Simulation summary

zirconium gallium oxide (Zr₆GaO) (R3̄, No. 148) / DFT (r2SCAN) / near-Fermi-level density of states (DOS, window half-width ≈ 0.4 eV) 0.796 states/eV per atom
La2Pt3Zn4In (P-4m2), neutral La interstitial, 30-atom cell / r2SCAN+SOC / near-Fermi-level density of states (DOS, window half-width ≈ 0.4 eV) 0.524 states/eV per atom
intermetallic Co₂NiAl₃ (P4/mmm, No. 123), neutral Al vacancy defect (next to 4 Co and 4 Ni), 24-atom cell / mBEEF / near-Fermi-level density of states (DOS, window half-width ≈ 0.4 eV) 0.437 states/eV per atom
Y₆C₂N (C2/m, No. 12), neutral C vacancy defect, 36-atom cell / DFT (PBEsol) (remark: doubtful: the average over energy may be far from the value at the Fermi level itself, and can even change the other way) / near-Fermi-level density of states (DOS, window half-width ≈ 0.4 eV) 0.880 states/eV per atom
B2 CoAl (Pm3̄m, No. 221) / SG4 / near-Fermi-level density of states (DOS, window half-width ≈ 0.4 eV) 0.498 states/eV per atom
Hf3TiSe6Te2 (P2/m), I substituting for Se (next to 3 Hf), 1 in 24 / HSE06+D3(BJ) / near-Fermi-level density of states (DOS, window half-width ≈ 0.4 eV) 0.228 states/eV per atom
La2InGe2 (P4/mbm), Zr substituting for La, 25% Zr / HLE17 / near-Fermi-level density of states (DOS, window half-width ≈ 0.4 eV) 1.272 states/eV per atom
orthorhombic gersdorffite (NiAsS) / DFT (LDA) / near-Fermi-level density of states (DOS, window half-width ≈ 0.4 eV) 0.551 states/eV per atom
intermetallic Ca₃Mg₄ (P6₃/m, No. 176) / DFT (PBEsol) / near-Fermi-level density of states (DOS, window half-width ≈ 0.4 eV) 0.815 states/eV per atom / isotropic shear modulus μ (Hill approximation) 5.01 GPa / polycrystalline Young's modulus (Hill) 14.11 GPa / elastic tensor component C11 27.70 GPa / elastic tensor component C12 25.67 GPa / elastic tensor component C13 18.61 GPa
HfTa3C2 (P-3m1), Y substituting for Hf, 1 in 6 / DFT (PBEsol) / near-Fermi-level density of states (DOS, window half-width ≈ 0.4 eV) 0.558 states/eV per atom
intermetallic MgSc₂Zn (P4/mmm, No. 123), neutral Sc-on-Mg antisite, 32-atom cell / r2SCAN+D3(BJ) / near-Fermi-level density of states (DOS, window half-width ≈ 0.4 eV) 0.956 states/eV per atom
CuAl2-type AgIn₂, W at the Ag position, 1 in 8 / DFT (LDA) / near-Fermi-level density of states (DOS, window half-width ≈ 0.4 eV) 0.503 states/eV per atom
MoIr3 (P63/mmc), Rh substituting for Mo, 1 in 6 / DFT (PBEsol) / near-Fermi-level density of states (DOS, window half-width ≈ 0.4 eV) 0.763 states/eV per atom
zirconium iron phosphide (ZrFe₄P₂) (P4₂/mnm, No. 136), neutral Fe-on-Zr antisite, 28-atom cell / DFT (r2SCAN) / near-Fermi-level density of states (DOS, window half-width ≈ 0.4 eV) 0.625 states/eV per atom / spin polarization P close to the Fermi level -36.20 % / M_tot per cell 40.94 μ_B / largest on-site spin moment 3.279 μ_B
AuCu2GeTe4 (I-42m), neutral Ge interstitial, 32-atom cell / r2SCAN+SOC / near-Fermi-level density of states (DOS, window half-width ≈ 0.4 eV) 0.294 states/eV per atom
intermetallic Co₆Ni₃Cu (Amm2, No. 38), neutral Co vacancy defect (next to 7 Co, 1 Cu and 4 Ni), 30-atom cell / r2SCAN+rVV10 / near-Fermi-level density of states (DOS, window half-width ≈ 0.4 eV) 0.767 states/eV per atom / spin polarization P close to the Fermi level -63.98 % / M_tot per cell 38.34 μ_B / largest on-site spin moment 2.027 μ_B